La4PtTeSe2 (P2/m)
functional: r²SCAN+rVV10
average net Bader charge per La atom: 1.57 e
average net Bader charge per Pt atom: -1.97 e
average net Bader charge per Te atom: -1.39 e
average net Bader charge per Se atom: -1.45 e

YBi2 (Pnma)
functional: r²SCAN+rVV10
closest Bi–Bi contact distance: 3.19 angstrom
closest Y–Bi contact distance: 3.22 angstrom

RbTbGeBr6 (P312)
functional: r²SCAN+rVV10 shifted to the HSE06 gap
long-wavelength limit of the optical refractive index n_∞: 1.92
ion-clamped dielectric constant: 3.68
real refractive index (589 nm): 1.99
zero-frequency electronic birefringence Δn(0): 0.043
optical anisotropy Δn (589 nm): 0.057
Abbe number: 18

Sc2Cr4Si5 (Ibam)
functional: r2SCAN
ħω_p: 1.50 eV
Fermi velocity v_F (rms): 1.49 ×10⁵ m/s
ρ_0λ product: 34.7 ×10⁻¹⁶ Ω m²
lowest plasma frequency ω_p: 1.01 eV
maximum Drude plasma frequency: 2.11 eV
resistivity scaling figure of merit ρλ for the best axis: 18.3 ×10⁻¹⁶ Ω m²

ScPaS3 (Cmcm)
functional: r2SCAN
average net Bader charge per Sc atom: 1.79 e
average net Bader charge per Pa atom: 2.08 e
average net Bader charge per S atom: -1.29 e

MgHfCoRh (P4mm)
functional: r2SCAN
average net Bader charge per Mg atom: 1.57 e
average net Bader charge per Hf atom: 1.49 e
average net Bader charge per Co atom: -1.36 e
average net Bader charge per Rh atom: -1.69 e

V12Ga3Sb (Pmmm)
functional: r2SCAN
orbital-resolved DOS at E_F for V 3d (eV⁻¹ per V atom): 1.13
orbital-resolved DOS at E_F for Ga 4s (eV⁻¹ per Ga atom): 0.019
orbital-resolved DOS at E_F for Ga 4p (eV⁻¹ per Ga atom): 0.21
orbital-resolved DOS at E_F for Sb 5s (eV⁻¹ per Sb atom): 0.012
orbital-resolved DOS at E_F for Sb 5p (eV⁻¹ per Sb atom): 0.11

RbTl2Np3O12 (R-3m)
functional: r2SCAN
formation energy per atom: -2.34 eV atom⁻¹

PSeAt (P21/c)
functional: r²SCAN+rVV10
average net Bader charge per P atom: 0.29 e
average net Bader charge per Se atom: -0.25 e
average net Bader charge per At atom: -0.05 e

In5SnBi2 (Pbam)
functional: r²SCAN+rVV10
lightness (L*): 92
CIELAB a* (+ red, − green): 0.00
b*: -1
CIE 1976 a,b chroma: 1

MoCrSi4 (C2/m)
functional: r2SCAN
lightness (L*): 74
CIELAB a* (+ red, − green): 0.00
b*: -5
CIE 1976 a,b chroma: 5

La5Al9 (R-3m)
functional: r2SCAN
shear modulus: 41.2 GPa
tensile modulus: 102 GPa
Poisson's ratio ν: 0.24
mass per unit volume: 4.71 g cm⁻³
bulk modulus B: 64.8 GPa
universal anisotropy index A^U: 0.05